DFT results

Within DFT-r2SCAN, YHf2Ir2 (I4/mmm) is found to have a magnetization M of 0.00 μ_B/atom. Mo₄NiPt₃ (Pmmn) was studied in DFT-r2SCAN, where its V/N equals 14.6 Å^3/atom. Sr₈AlV₃O₁₆ (C2/m) (element: O) was studied in r2SCAN+U, where its surface V_O formation energy equals 4.06 eV. Within HSE06+D3, Mg₅TeSe₃S (Cm) is found to have a calculated VBM–CBM gap of 1.80 eV. La₃GdW₆O₂₄ (P1) was studied in DFT-r2SCAN, where its bulk modulus B0 equals 64 GPa. Within DFT-r2SCAN, Lu2Mg3Pb3 (P63/mcm) is found to have a V/N of 26.6 Å^3/atom. Within DFT-r2SCAN, the (110) surface of Hf₂GaGe (Pmma) is found to have a vacuum work function of 4.37 eV. Within DFT-r2SCAN, W₉Au₆Si₁₆ (I4/mmm) is found to have a V/N of 14.3 Å^3/atom. Within DFT-r2SCAN, the (02-1) surface of Ag₈CdAl₆TcF₃₂ (P-1) is found to have a surface energy γ of 0.50 J m⁻². Within DFT-r2SCAN, the (112) surface of Zn4In (Cmcm) is found to have a vacuum work function of 4.11 eV. Within rev-vdW-DF2, CsNbSBr₄ (C2) is found to have a density of 4.25 g/cm3 and a ΔE vs. competing phases of 28 meV/atom. Within r2SCAN+rVV10, the (100) surface of Mg4Ga6Se13 (I-43m) is found to have a surface energy γ of 0.42 J m⁻².